PBE0-D3(BJ)/SMD//B3LYP-D4 predicts that the aqueous cleavage of the Si-N bond of Si(NH2)2-NH in the ring Si(NH2)2NH(SiH2NH)2 (a cluster model of silicon nitride) by water (helped by H3PO4) (3 further explicit waters, etchant at 1 mol/L, an alternative to the lowest path found, associative path) (remark: this method missed its lab check; ωB97M-V's Si-N barriers are far below those from measured etch rates) has a ΔG‡(25 °C, largest rise from reactants or any earlier minimum) of 67.0 kJ mol⁻¹.

harmonic transition-state theory on optB88-vdW//rev-vdW-DF2 gives CH<sub>3</sub>N(CH<sub>3</sub>)CH<sub>2</sub>CHN(CH<sub>2</sub>)CH<sub>3</sub>(ads) → CH<sub>3</sub>N(CH<sub>3</sub>)CH<sub>2</sub>CHN(CH<sub>2</sub>)CH<sub>2</sub>(ads) + H(ads) on Si-terminated NiSi<sub>2</sub>(111) (remark: the same calculation in rev-vdW-DF2 missed its lab check on barriers; the barrier may be too low, as DFT didn't follow the whole path) a log10 of the forward rate constant in s⁻¹ at 200 °C of 4.8, a log10 of the forward rate constant in s⁻¹ at 300 °C of 6.2, a log10 of the forward rate constant in s⁻¹ at 400 °C of 7.2 and a lg(k<sub>rev</sub>/s⁻¹) at 300 °C, site-normalised, unit coverages of 3.1.

CCSD(T)//PBE0-D3(BJ) predicts that the gas-phase reaction InH2(OH) → InH(OH) + H (remark: not checked against measurements) has a BDE_298 of 292.6 kJ mol⁻¹.

DFT (PBEsol) predicts that polar orthorhombic Hf<sub>0.5</sub>Zr<sub>0.5</sub>O<sub>2</sub> (space group 29) with cation-site Al at 6.25% and compensating O vacancies on 1.56% of the O sublattice (in-plane lattice fixed to the polar phase's (001) plane at -1% biaxial strain, most stable orientation of this phase, one Hf<sub>15</sub>Zr<sub>15</sub>Al<sub>2</sub>O<sub>63</sub> special quasirandom structure) (remark: not checked against measurements) has a relative energy with respect to the ferroelectric Pca2_1 film of 0.0 meV per formula unit.

DD-RSH-CAM predicts that a substitutional Sb impurity at the Al site in Al<sub>7</sub>BN<sub>8</sub> (Cm, no. 8) (ordered compound, not a random alloy, Wyckoff site 4b, 4 × N at d<sub>avg</sub> = 1.90 Å) has a most positive stable charge state of 2 e.

HSE06 band edges on the r²SCAN+rVV10 line-up predicts that a shorted capacitor of polar (Pca21) Hf0.5Zr0.5O2 (111) between Ti(0001) electrodes (6 cation planes thick, ordered alloy, hcp Ti strained to fit the film, abrupt single-domain model, polarization counted from cubic fluorite) (remark: this method missed its lab check; the electrode is strained by up to 7.9%; an electrode reconstructed) has an electron barrier height for polarization directed away from the interface of 1.43 eV, an n-type Schottky barrier with polarisation pointing towards the interface of 1.56 eV, a hole SBH at the interface on the tail side of the polarization vector of 4.30 eV and a p-type Schottky barrier with polarisation pointing towards the interface of 4.16 eV.

LC-ωPBE-D3(BJ)/SMD//B3LYP-D4 with no outer waters gives [Au(H<sub>2</sub>O)<sub>2</sub>]⁺ + I⁻ ⇌ [AuI(H<sub>2</sub>O)] + H<sub>2</sub>O in water (remark: the same calculation in ωB97M-V/SMD missed its lab check; the method's mean absolute error on like measurements is 8.8 log units) a log10 of the complex formation constant at 25 °C of 19.2.

DFT (r2SCAN) predicts that P21/c monoclinic ZrO<sub>2</sub> with cation-site Al (12.5%) and anion-site F (6.25%) (zero external stress, random alloy modelled by one Zr<sub>28</sub>Al<sub>4</sub>O<sub>60</sub>F<sub>4</sub> SQS) (remark: not checked against measurements; the polar phase is strongly distorted; a more distorted form of the stress-free polar phase is lower) has a total energy difference with respect to the polar Pca2_1 polymorph of -54.7 meV per formula unit.

transition-state theory on ωB97M-V//r²SCAN+rVV10 predicts that the ligand transfer F* + Al(CH3)3 → CH3* + AlF(CH3)2, which hands CH3 to the added Zr atom (originally bonded to 6 F) on β-ZrF<sub>4</sub>(100) bearing one additional ZrF<sub>4</sub> unit (1.54 nm^2 surface supercell) (remark: r2SCAN+rVV10 missed its lab check on barriers; a lower path may exist; the products lie above the transition state) has a log10 of the first-order rate constant in s⁻¹ for reaction of the adsorbed reactant at 150 °C of 6.6, a log10 of the first-order rate constant in s⁻¹ for reaction of the adsorbed reactant at 250 °C of 7.8 and a log10 of the first-order rate constant in s⁻¹ for reaction of the adsorbed reactant at 350 °C of 8.6.

scalar-relativistic MP2 gives an isolated neutral Sr–Lu atom pair (lowest state found, referenced to the free atoms) (remark: not checked against measurements; less sure, as one determinant describes the pair poorly) an interatomic potential at 0.5 Å of 3170.9 eV, an interatomic potential at 2.2 Å of 3.713 eV, an interatomic potential at 2.4 Å of 2.345 eV, an interatomic potential at 2.6 Å of 1.492 eV, an interatomic potential at 2.8 Å of 0.988 eV and an interatomic potential at 3 Å of 0.749 eV.

rev-vdW-DF2 predicts that the reaction Co(EtCp)* → Co* + (EtCp)* on Si-terminated CoSi2(111) (remark: this method puts whole depositions too far uphill) has a reaction energy with each species adsorbed separately of 1.07 eV.

RPBE//PBE0-D3(BJ) predicts that the gas-phase reaction Rh(CH2CHCH2)(CO)2 → Rh(CO)2 + CH2CHCH2 (remark: not checked against measurements) has a reaction enthalpy at 298 K of 265.4 kJ mol⁻¹.

ωB97M-V//ωB97X-D3(BJ) gives the gas-phase dissociation SnH2(NMe3)⁻ (in loosely held pieces) → SnH2⁻ + NMe3 (remark: not checked against measurements) a D(0 K) of 0.18 eV.

rev-vdW-DF2 gives the band of the O-H stretch of weakly hydrogen-bonded OH bonded to Si (one mode per cell) at the reacting site after the step O-H* + HfCp(NMe2)3 → O-Hf(C5H5)(NMe2)2* + HNMe2 on α-cristobalite SiO<sub>2</sub>(101) surface with 4.9 single silanol groups per nm² (supercell cross-section 1.6 nm²) (remark: such values missed their lab check in r2SCAN+rVV10; the product may have lower forms) a band position (harmonic approximation) of 3572 1/cm.

HSE06 on r²SCAN geometries predicts that an In atom (bonded to 5 O; 2.72 Å from the defect) at interstitial H (charge -1; as a hydroxyl; nearest metals In at 2.5 Å, In at 2.7 Å, In at 2.7 Å, In at 2.7 Å and In at 2.8 Å) in a-InGaO (In:Ga = 3:1) (remark: such values missed their lab check, which had only other elements; a learned potential made the glass; it may ionize in a larger cell; metals trap two of the electrons, and in HSE06 such forms are almost never as stable as charge +1) has a ¹¹⁵In C_Q of 290 MHz.

PBE0-D3(BJ)//ωB97X-D3(BJ) predicts that the gas-phase dissociative electron attachment e⁻ + SiMe3(vinyl) → SiMe3⁻ + C2H3 (remark: not checked against measurements) has a thermodynamic threshold energy at 0 K of 3.40 eV.

DFT-LDA predicts that wz-GaN:Zn,Si with 8.33% Zn and 8.33% Si as percentages of all cation sites ((0001) layer biaxially strained by 0%, one Ga<sub>40</sub>Zn<sub>4</sub>Si<sub>4</sub>N<sub>48</sub> quasirandom cell, no configurational averaging) (remark: not checked against measurements) has a c-axis longitudinal speed of sound under open-circuit conditions of 8.18 km/s.

scalar-relativistic PBE0 gives an isolated neutral Li–Hg atom pair (lowest state found, classical two-body scattering using the repulsive portion of V(R), COM collision energy) (remark: not checked against measurements) an elastic momentum-transfer cross section Q<sub>m</sub> at 100 eV of 2.34 Å², an elastic momentum-transfer cross section Q<sub>m</sub> at 300 eV of 1.24 Å², an elastic momentum-transfer cross section Q<sub>m</sub> at 1000 eV of 0.553 Å² and an elastic momentum-transfer cross section Q<sub>m</sub> at 3000 eV of 0.234 Å².

scalar-relativistic Hartree-Fock gives an isolated neutral Ge–Pd atom pair (spin-polarized (unrestricted), lowest state found) (remark: unlike r2SCAN's) a number of excess majority-spin electrons at a distance of 1 Å of 4, a number of excess majority-spin electrons at a distance of 1.4 Å of 2, a number of excess majority-spin electrons at a distance of 1.5 Å of 2, a number of excess majority-spin electrons at a distance of 1.6 Å of 2, a number of excess majority-spin electrons at a distance of 1.8 Å of 2 and a number of excess majority-spin electrons at a distance of 2 Å of 2.

harmonic transition-state theory on RPBE//rev-vdW-DF2 gives Ru(CH<sub>3</sub>)* + H* -> Ru* + CH<sub>4</sub>* on ruthenium(0001) (remark: only an estimate, as no saddle converged) a log₁₀(k<sub>1</sub>/s⁻¹), forward step, per site with θ = 1 for each adsorbed reactant, T = 200 °C of 3.9, a log₁₀(k<sub>1</sub>/s⁻¹), forward step, per site with θ = 1 for each adsorbed reactant, T = 300 °C of 5.5, a log₁₀(k<sub>1</sub>/s⁻¹), forward step, per site with θ = 1 for each adsorbed reactant, T = 400 °C of 6.6 and a lg(k<sub>rev</sub>/s⁻¹) at 300 °C, site-normalised, unit coverages of 6.9.

hybrid DFT (HSE06) gives H_i point defect near the interface of a-Al<sub>2</sub>O<sub>3</sub> on a-InGaZn<sub>4</sub>O<sub>7</sub> (site in a-InGaZn<sub>4</sub>O<sub>7</sub> at 1.2 Å from interface no. 1, bound to 1 O in the +1 state and to 1 In in the -1 state) (remark: one site in one model; one charge is only metastable; the glass itself may hold the carrier; its depth differs with its charge; this method missed its lab check) an E<sub>t</sub> − E<sub>v</sub> (+1/-1), a-InGaZn<sub>4</sub>O<sub>7</sub> of 3.42 eV, an E<sub>c</sub> − E(+1/-1), amorphous InGaZn<sub>4</sub>O<sub>7</sub> of -0.94 eV, an E<sub>t</sub> − E<sub>v</sub> (+1/-1), a-Al<sub>2</sub>O<sub>3</sub> of 3.23 eV and an E<sub>c</sub> − E(+1/-1), amorphous Al<sub>2</sub>O<sub>3</sub> of 2.20 eV.

transition-state theory on r²SCAN+rVV10 predicts that the reaction Ge2H6(g) → Ge2H5* + H* (dissociative adsorption) at two neighbouring top atoms (bare Si and bare Si) on otherwise H-terminated Si(111) (periodic surface cell, 1.15 nm²) (remark: this method missed its lab check on barriers) has a log10 of the gas-surface reaction rate in s⁻¹ per free site at a reactant gas pressure of 1 Torr and 400 °C of 3.1, a log10 of the gas-surface reaction rate in s⁻¹ per free site at a reactant gas pressure of 1 Torr and 600 °C of 2.7, a log10 of the gas-surface reaction rate in s⁻¹ per free site at a reactant gas pressure of 1 Torr and 800 °C of 2.6, a log10 of the gas-surface reaction rate in s⁻¹ per free site at a reactant gas pressure of 1 Torr and 1000 °C of 2.5, a log₁₀ of the first-order rate constant for reaction from the adsorbed state, in s⁻¹, at 400 °C of 11.5 and a log₁₀ of the first-order rate constant for reaction from the adsorbed state, in s⁻¹, at 600 °C of 11.6.

r²SCAN+rVV10 gives Au_6 on O-terminated TiN(111), O filling every site of the next N layer (lowest-energy geometry found, no chemical reaction with the support) (remark: this method missed its lab check; a larger cell may hold a lower, longer shape; an idealized termination) a formation energy per atom relative to the bulk metal of 1.44 eV and a cluster binding energy per atom with respect to atoms in vacuum (> 0 if bound) of 2.38 eV.

DFT (r2SCAN) predicts that a substitutional Hf impurity at the In site paired with a vacant O site in InGaZnO<sub>4</sub> (indium gallium zinc oxide) (P2/m, no. 10) (cation-ordered cell, In site with 6 O neighbours (mean In–O 2.19 Å), O site with 1 Ga + 3 In neighbours (mean 2.15 Å), total moment 0 μB at q = +3 and 1 μB at q = +2) (remark: one charge is never the lowest (negative U); the pair isn't bound at some charges; such energies were too low in their lab check) has an E<sub>abs</sub> for electron photoemission to the conduction band from q = +2 (vertical) of 1.04 eV and a vertical optical emission energy, defect to valence band, charge +2 before capture of 0.76 eV.

optB88-vdW//rev-vdW-DF2 gives the dissociation of adsorbed SiFI<sub>2</sub> into adsorbed SiFI and I on the Ni/Si-terminated NiSi(111) surface (remark: not checked against measurements; the surface itself rearranges; an adsorbate has partly split) a reaction energy with each species adsorbed separately of -0.61 eV.

hybrid DFT (HSE06) gives a substitutional Y impurity at the Al site in α-Al<sub>2</sub>O<sub>3</sub> (most favourable atomic arrangement for each defect charge) (remark: not checked against measurements) a charge-state transition level (1+/0) referenced to the VBM of 0.41 eV, a rate of change with pressure of E<sub>T</sub> − E<sub>V</sub> for the (+1/0) level of -7 meV/GPa and a d[E<sub>C</sub> − ε(+1/0)]/dP of 59 meV/GPa.

hybrid DFT (HSE06) gives N on O's site in Si2N2O (Cmc21) (charge +1, spin 1, about Cs symmetry, nucleus: O with 2 Si at 1.62 to 1.63 Å, 5.18 Å from the atom with the most spin, mean of 2 alike) (remark: HSE06, which gave the structure, may spread the hole too far) an isotropic ¹⁷O hyperfine constant A<sub>iso</sub> of -1.49 MHz, an anisotropic ¹⁷O hyperfine coupling constant b (A∥ = a + 2b) of -0.35 MHz, a quadrupolar coupling constant χ of oxygen-17 of -5.30 MHz, an asymmetry of the EFG tensor of 0.07, a spin density integrated over the atom's Voronoi cell of 0.004 electrons and a p contribution to the site's PAW-sphere spin magnetisation of 0.003 electrons.

hybrid DFT (HSE06) gives a substitutional O impurity at the Ge site in zinc-blende Ge<sub>0.5</sub>Si<sub>0.5</sub> (using elemental reference phases for the atomic chemical potentials) (remark: not checked against measurements) a defect formation enthalpy with the Fermi energy at midgap of -0.16 eV, a q minimizing the formation energy E<sub>f</sub>(q) at E<sub>F</sub> = E<sub>g</sub>/2 above the VBM of 0.00 e, a defect formation energy ΔH<sub>D</sub>,q (q = 0, E<sub>F</sub> = E<sub>V</sub>) of -0.16 eV and a defect formation energy ΔH<sub>D</sub>,q (q = -1, E<sub>F</sub> = E<sub>V</sub>) of 0.41 eV.

ωB97M-V//ωB97X-D3(BJ) predicts that the gas-phase dissociation InH2(hmds)⁺ → InH2 + hmds⁺ (rearranged) (hmds: bis(trimethylsilyl)amido) (remark: not checked against measurements) has a D(0 K) of 1.38 eV.

TASK predicts that a silicon vacancy close to the Si(110)/SiO<sub>2</sub> interface (1.0 Å inside Si, measured from interface 1, 1 O + 3 Si bonded) (remark: one site in one model; includes a wider rearrangement of the stack; not converged with the cell's size; the same calculation in HSE06 missed its lab check) has a U_eff = E(q+1) + E(q−1) − 2E(q) at q = +1 of 0.29 eV.

ωB97M-V//ωB97X-D3(BJ) gives gaseous NbH4 (name: niobium tetrahydride) a Nb 4d contribution to the orbital occupied by the extra electron at the optimized anion geometry of 99 % and an excess-electron orbital RMS radius (optimised anion) of 1.3 Å.

r²SCAN+rVV10 gives the reaction O-H* + InMe3 → O-InMe2* + CH4 (InMe3 = trimethylindium) on amorphous HfO<sub>2</sub> with 6.7 OH per 100 Å² of surface (simulation cell cross-section 1.19 nm²) (remark: one patch of a glass that a learned potential made) a newly formed In-O bond length in the product of 2.25 Å.